O vacancy with added N near the amorphous Al$_2$O$_3$/amorphous InGaZnO$_4$ interface, 6.4 Å from interface 1 on the amorphous InGaZnO$_4$ side by HSE06 hybrid DFT (remark: one site in one model; the defect moves or rebonds away from this site; a lower structure may be missing; includes a wider rearrangement of the stack; not checked against measurements) -> detachment energy of nitrogen as a free atom, with the charge state staying at +2 2.70 eV, energy released on binding a free N atom, with the Fermi level at mid-gap of amorphous InGaZnO$_4$ 3.44 eV